Calculations on the (001) surface of Nb2W in I4/mmm (9.7 Å film) with r2SCAN meta-GGA yield a calculated E_gap of 0.00 eV.
With r2SCAN meta-GGA, we obtain for the cobalt digermanide (101) surface in I4/mcm, No. 140 (5.6 Å thin film) a calculated E_gap of 0.00 eV. Experimentally, bulk CoGe2 (phase not stated) has a band gap of 0 eV (metallic, no gap).
Calculations on the BeZnS₂ (110) surface in I-42d, No. 122 (7.2 Å thin film) with HSE06 hybrid DFT yield an average nearest-neighbor distance of 2.111 Å, a film thickness (nucleus to nucleus) of 5.941 Å and a smallest interatomic separation of 2.010 Å.
Calculations on the tetragonal CsAgCl₂ (100) surface (9.9 Å thin film) with HSEsol (remark: doubtful: it includes the strain energy of another functional's geometry) yield a specific surface energy of 0.19 J/m2.
Calculations on a slab cut parallel to the (010) plane of TiRh₂ (ca. 12 Å thick, outermost titanium exchanged for hafnium) with r2SCAN meta-GGA yield an E_vac − EF of 4.73 eV.
Calculations on a neutral Zn vacancy (5-fold site) in La3ScZn4 in P4/mmm (32-atom cell, from the pure elements) with r2SCAN+D3(BJ)-ATM yield an energy of formation of 1.35 eV.
With MACE-MPA-0 (machine-learned potential), we obtain for Na2LiSc6Nb3N12 in Fmm2 a bulk modulus B0 of 161 GPa.
Calculations on yttrium pentaphosphide in P2₁/m, No. 11 with HSE12s yield a calculated E_gap of 0.65 eV.
Calculations on B substituting for Si (site 1 of 2) in CuInSi2O6 in R3 (1 in 8) with PBEsol+SOC yield a total spin magnetic moment of the cell of 0.992 μB, a largest single-site spin moment (m_max) of 0.313 μB and a maximum absolute local orbital moment of 0.099 μB.
Calculations on Fe2Pt5Ni7 in P4/mmm with r2SCAN meta-GGA yield a lattice parameter along the a axis of 2.708 Å and a c of 24.14 Å.
Calculations on a 2D sheet of ZrSnTe₄ in Cmc2₁, No. 36 (layer count 1) with DFT-LDA yield a conduction band minimum below the vacuum level of 4.14 eV.
With DFT-LDA, we obtain for the ordered ZnS₀.₅Te₀.₅ (11-20) surface in R3m, No. 160 (4.0 Å thin film) (remark: doubtful: it includes the strain energy of another functional's geometry) a specific surface energy of 0.33 J/m2.